Computed values

## amorphous InGaZnO4 (cooled at 270 K/ps), Ga atom (with a share of the trapped electrons; neighbours O at 1.89, 1.92, 2.09 and 2.28 Å; nearest metal In at 3.01 Å; 1.72 Å from the defect) at an O vacancy (charge 0; the missing O was bonded to 2 In and 1 Ga; nearest metals Ga at 1.7 Å, In at 2.0 Å, In at 2.5 Å, Zn at 2.9 Å and In at 3.0 Å)
r2SCAN meta-GGA results
remark: not checked against measurements; a learned potential made the glass; with the core hole its sign may differ
initial-state Ga 1s core-level binding energy shift relative to the Ga average in the defect-free film: 0.49 eV
initial-state ΔBE(Ga 1s) vs. the same atom without the defect: 0.18 eV